{"formula": "BaSrSi4", "sg": "Immm", "xc": "PET-OMat-S (machine-learned potential)", "formation energy [eV per atom]": -0.32}
{"formula": "β-molybdenum diboride", "sg": "R-3m", "case": "at 2.5 GPa", "xc": "HSE12s", "mean density of states in a window of roughly ±0.2 eV centred on EF [states/eV per atom]": 0.254}